* Si3As4 in P-43m: GW (G0W0 from PBE) calculated direct band gap 0.853 eV
* ScGe2SbTe5 in P3m1, at 3 GPa: r2SCAN0 (remark: doubtful) calculated direct band gap 0.966 eV